[r2SCAN] Ga₂O₃ in the amorphous phase, O atom (bonded to 4 Ga; 2.91 Å from the defect) at interstitial H (charge +1; as a hydroxyl; nearest metals Ga at 2.3 Å, Ga at 2.6 Å, Ga at 2.7 Å, Ga at 2.8 Å and Ga at 2.9 Å) (remark: such values missed their lab check; a learned potential made the glass; includes a lasting rearrangement of the glass): C_Q (e²qQ/h) of ¹⁷O = 1.99 MHz, electric field gradient asymmetry parameter = 0.78
[r2SCAN ΔSCF on HSE06 geometries] SiO₂/4H-SiC(11-20) system with nitrogen incorporation, C atom (bonded to 1 H at 1.08 Å and 3 Si at 1.85 to 1.89 Å; bonded to the added H; 2.2 Å into the 4H-SiC from the interface) at a Si vacancy with added 4 H (charge 0; 1.9 Å into the 4H-SiC from the interface) in a stack (remark: atoms' shifts narrowly missed their lab check; one small model of the interface): C 1s binding energy shift with respect to the average in the interior of defect-free 4H-SiC = 0.14 eV
[r2SCAN] amorphous ternary oxide containing gallium and zinc in a mole ratio of 1 to 1, O atom (bonded to 2 Ga and 2 Zn at 1.91 to 2.25 Å), pristine, quenched model 2 (remark: such values missed their lab check; a learned potential made the glass): C_Q (e²qQ/h) of ¹⁷O = 2.39 MHz, electric field gradient asymmetry parameter = 0.46
[r2SCAN+rVV10//rev-vdW-DF2] SiH₂F₂* dissociation to SiH₂F* + F* at the (321) surface of molybdenum (remark: not checked against measurements): reaction energy relative to isolated adsorbed species, without coadsorbate interactions = -1.27 eV
[optB86b-vdW] 5-layer stack of H-MoTe2 in AbA BcB CaC AbA BcB stacking, sites labeled bottom to top, uppercase for anions and lowercase for cations (remark: not checked against measurements): lattice parameter fixed to that of the isolated monolayer = 3.518 Å, per-interface interlayer cohesive energy = 24.94 meV/Å^2, electrostatic potential of the top vacuum region relative to the bottom one = -229.0 mV, out-of-plane 2D polarization (positive upward) = -2.028 pC/m
[harmonic transition-state theory on RPBE//rev-vdW-DF2] Al(CH₃CH(CH₂)CH₃)3Cl* → Al(CH₃CH(CH₂)CH₃)3* + Cl* on the Al-terminated Al₃Ti(110) surface (remark: only an estimate, as no saddle converged): log10 of the rate constant of the forward reaction in s⁻¹ at 200 °C = 9.0, log10 of the rate constant of the forward reaction in s⁻¹ at 300 °C = 9.7, log10 of the rate constant of the forward reaction in s⁻¹ at 400 °C = 10.3, lg(k_rev/s⁻¹) at 300 °C, site-normalised, unit coverages = 13.0
[CCSD(T)//ωB97X-D3(BJ)] the gas-phase dissociative electron attachment e⁻ + SnF3Cl → SnF2Cl⁻ + F (remark: not checked against measurements): thermodynamic threshold energy at 0 K = 0.54 eV
[optB88-vdW//r2SCAN+rVV10] OH-terminated amorphous Al₂O₃ (7.2 OH nm⁻²), reaction O-H* + SiCl4 → O-SiCl3* + HCl, in-plane cell area 1.11 nm² (remark: r2SCAN+rVV10 missed its lab check on barriers; a higher saddle may lie on the way; one patch of a glass that a learned potential made; other bonds change too; the slab has a lower form): transition-state energy relative to the separated reactants = -0.70 eV
[scalar-relativistic r2SCAN] single gas-phase pair of neutral N and Sr atoms, most stable electronic state found, plus sign indicates excess positive charge on the Sr side: permanent dipole moment (PDM) at R = 0.15 Å = 0.41 D, permanent dipole moment (PDM) at R = 0.2 Å = 0.30 D, permanent dipole moment (PDM) at R = 0.25 Å = -1.21 D, permanent dipole moment (PDM) at R = 0.3 Å = 0.02 D, permanent dipole moment (PDM) at R = 0.35 Å = 0.14 D, permanent dipole moment (PDM) at R = 0.4 Å = -0.28 D
[HSE06 on r2SCAN+rVV10 geometries] Y/W co-substituted rutile TiO₂ (2 Y and 1 W per 8 f.u., each replacing one Ti), lowest-energy configuration found, zero stress, space group Imm2 (remark: not checked against measurements): calculated bandgap energy = 4.0 eV
[rev-vdW-DF2] CHCOH* dissociation to CCOH* + H* at the (211) surface of rhodium (remark: not checked against measurements): reaction energy relative to isolated adsorbed species, without coadsorbate interactions = -0.21 eV
[HISS] As dangling bond (backed by three Ga) near the interface of HfO₂ on GaAs(110), 0.9 Å into GaAs from interface 1 (top (110) face of GaAs, in contact with HfO₂) (remark: one site in one model; shallow levels aren't counted): defect charge q stable over the whole GaAs bandgap = -1 e
[PBEsol] individual W adatom on Ru(0001) at +1.5% (tensile) in-plane biaxial strain (remark: the same calculation in r2SCAN+rVV10 missed its lab check on metal adatoms): atomic adsorption energy with respect to the isolated atom (negative means binding) = -7.797 eV
[r2SCAN+rVV10 on rescaled r2SCAN geometries] RuAl [Pm-3m], P trapped at a vacancy of Ru (remark: not checked against measurements): log₁₀ cv for 50% P trapping at 100 °C (cv in vacancies per host atom) = -69.2, log₁₀ cv for 50% P trapping at 400 °C (cv in vacancies per host atom) = -39.0, log₁₀ cv for 50% P trapping at 800 °C (cv in vacancies per host atom) = -25.0
[a collision-limit estimate on CCSD(T)//PBE0-D3(BJ)] gas-phase reaction TaI4 → TaI3 + I (remark: not checked against measurements): upper limit of log10 k∞ (k∞ in s⁻¹) at 200 °C = -15.9, upper limit of log10 k∞ (k∞ in s⁻¹) at 300 °C = -10.0, upper limit of log10 k∞ (k∞ in s⁻¹) at 400 °C = -5.9
[r2SCAN] tantalum (Ta) [Im-3m, #229], Cuᵢ (remark: not checked against measurements): solution energy of Cu relative to bulk Cu = 3.43 eV
[r2SCAN with semicore states] amorphous InGaZnO4 of low density (4.75 g/cm³), O atom (bonded to 2 In and 2 Zn at 1.99 to 2.19 Å), defect-free, quenched sample 6 (remark: such values missed their lab check; a learned potential made the glass): C_Q (e²qQ/h) of ¹⁷O = -2.01 MHz
[ωB97M-V//ωB97X-D3(BJ)] the gas-phase dissociative ionization e⁻ + Ir(thd)(CO) → Ir(CO)⁺ + thd + 2 e⁻, thd: 2,2,6,6-tetramethyl-3,5-heptanedionato (remark: not checked against measurements): thermodynamic threshold energy at 0 K = 12.04 eV
[r2SCAN ΔSCF on r2SCAN+rVV10 geometries] amorphous SiO2 with 4.1 OH per nm², Al atom (in AlCl2; bonded to 2 Cl, and to 2 O of the surface) of the adsorbed product of the step O-H* + AlCl3 → O-AlCl2* + HCl, coverage 0.69 per nm² (remark: not checked against measurements; one small patch, and a learned potential made the glass; the surface is metastable, as it has a lower form; the product may have lower forms): Al 2p3/2 binding energy shift relative to Al bonded to 3 Cl in gas-phase AlCl₃ = -1.81 eV, initial-state contribution to the Al 2p3/2 core-level shift relative to Al bonded to 3 Cl in gas-phase AlCl₃ = -1.23 eV, final-state component ΔE_final of the Al 2p3/2 shift from Al bonded to 3 Cl in AlCl₃ gas = -0.58 eV
[HSE06] bixbyite indium oxide, diffusion of interstitial Ru, path: the lowest for long-range travel, charge +2 (remark: a change of spin could lower the barrier; the supercell may bias an open shell's anisotropy; not checked against measurements): ΔP_min, lowest principal value of the transition-state elastic dipole tensor less the orientational average of the ground-state one (P > 0 for expansion) = 3.1 eV, middle eigenvalue of ΔP = P_saddle − ⟨P_ground state⟩, with ⟨ ⟩ the average over orientations (positive for lattice expansion) = 12.1 eV, largest eigenvalue of ΔPij = Pij(saddle) − ⟨Pij(ground state)⟩ averaged over orientations (positive for lattice expansion) = 15.5 eV
[HSE06] orthorhombic perovskite lead zirconate [Pbam, #55], H_O, Wyckoff site 4g with 2 Zr and 1 Pb neighbors at an average distance of 2.21 Å (remark: this method missed its lab check): max. stable charge state q = 1 e, lowest stable charge state = -1 e
[rev-vdW-DF2 on r2SCAN+rVV10 geometries] amorphous Si₄₀C₄₄H₆₀ (SiC:H, [H] = 42 at.%), reaction Si-Si + HF → Si-F + H-Si of one molecule with one Si-Si bond, one scissile bond of 2.4 Å chosen for a low-energy transition state, 3 C and 1 Si around the attacked Si, 3 C and 1 Si around the leaving Si at 96°, 101° and 118° to the scissile bond (remark: barely checked against measurements; the glass is a bond-switching model; other bonds change too; probably about 0.2 eV too low, to judge by coupled cluster on molecules): energy of the transition state with respect to the separated reactants (free molecule and glass) = 0.70 eV, ΔE‡ relative to the molecule's lowest minimum beside the bond = 1.06 eV
[a collision-limit estimate on CCSD(T)//PBE0-D3(BJ) with Lindemann falloff] the gas-phase reaction AlCpCl2 → AlCl2 + Cp (remark: not checked against measurements): log10 of the upper limit to the rate constant in s⁻¹ at 300 °C in 100 Pa of N₂ = -11.2
[CCSD(T)//ωB97X-D3(BJ)] gas-phase dissociative electron attachment e⁻ + VO(OMe) → VO + OCH3⁻ (remark: not checked against measurements; some of this molecule's thresholds have a large triples correction): thermodynamic threshold energy at 0 K = 2.56 eV
[B3LYP-D4/C-PCM with no outer waters] aqueous [Hg(C3H4N2)(H2O)5]²⁺, distorted octahedral, singlet, ligand bound by 1 ring N, protonated at ring N; ligand, in any protonation state: imidazole: Hg–N(ring) distance = 2.128 Å, shortest bond distance between mercury and an aqua ligand = 2.258 Å, maximum Hg–O distance to coordinated water = 2.601 Å
[ωB97M-V//ωB97X-D3(BJ)] the gas-phase dissociation Bi(OMe)3⁺ → Bi(OMe)2 + OCH3⁺ (rearranged) (remark: not checked against measurements): D(0 K) = 1.05 eV
[ωB97M(2)//PBE0-D3(BJ)] gas-phase reaction PH2(NEt2) → PH2 + NEt2 (remark: not checked against measurements): bond dissociation enthalpy at 298 K = 278.1 kJ/mol
[r2SCAN] diamond cubic silicon, Ge_Si–Fᵢ pair, charge -1, C3v symmetry, atom: the defect's F, with 1 Si as neighbours (remark: may depend on the cell's size and k-points): Einstein wavenumber ν̃_E in the stiffest direction with the remaining atoms held fixed = 285 cm-1, Einstein wavenumber along the intermediate principal axis (all other atoms fixed) = 240 cm-1, ν̃_E (softest axis, all other atoms fixed) = 238 cm-1
[r2SCAN+rVV10 with PBEsol's Born charges and ε∞] rutile-based superlattice of TiO₂ and ZrO₂ layered parallel to the (001) plane, C2/c, 2:1 cation planes per period, zero-stress geometry, ideal rutile frame with a ≤ b, monodomain, fixed strain, 0 K (remark: this method missed its lab check; the rutile cell can't hold a distortion that may lower it; its symmetry isn't settled; undoped rutile TiO2 comes out much too soft): smallest principal static dielectric constant εs,min = 105, lower bound on the middle principal static permittivity = 120, largest principal static dielectric constant = 192
[harmonic transition-state theory on RPBE//rev-vdW-DF2] elementary step Co(CH₃CH(CH₃)NCHCNCH(CH₃)CH₃)(ads) → Co(ads) + CH₃CH(CH₃)NCHCNCH(CH₃)CH₃(ads) on the mixed Co/Si-terminated CoSi(100) surface: log10 of the rate constant of the forward reaction in s⁻¹ at 200 °C = 3.7, log10 of the rate constant of the forward reaction in s⁻¹ at 300 °C = 5.4, log10 of the rate constant of the forward reaction in s⁻¹ at 400 °C = 6.6, lg(k_rev/s⁻¹) at 300 °C, site-normalised, unit coverages = 8.4
[B2GP-PLYP-D3(BJ)//ωB97X-D3(BJ)] gaseous ZnCl(dmae), name: chloro(2-dimethylaminoethoxo)zinc (remark: not checked against measurements): IP_vert = 9.31 eV, AIE (cation rearranges) = 8.25 eV, electron affinity (adiabatic) = 0.14 eV, anion vertical detachment energy = 1.47 eV
[r2SCAN] ZnO (P63mc) with S on 6.25% of the O sites (2.6×10²¹ cm⁻³), periodic array of neutral dopants, at the undoped r2SCAN lattice, no spin-orbit coupling (remark: not checked against measurements): doping-induced shift of the lowest VBM-derived level = -0.149 eV, spectral weight of the lowest sublevel of the split valence band edge = 36 %, Ev(doped) − Ev(undoped) for the second-lowest sublevel of the split edge = 0.333 eV, spectral weight of the second-lowest sublevel of the split valence band edge = 53 %